DFT results

diamond-cubic germanium, Bi_Ge–C_Ge, at the measured lattice, charge 0, spin 1/2, about C3v symmetry, nucleus: Ge with 4 Ge at 2.45 to 2.46 Å, 5.88 Å from the atom with the most spin, mean of 3 alike by HSE06 (remark: the isotropic part lacks core polarization) => principal ⁷³Ge hyperfine value (smallest in size) -6.98 MHz, principal ⁷³Ge hyperfine value (middle in size) -7.06 MHz, principal ⁷³Ge hyperfine value (largest in size) -8.21 MHz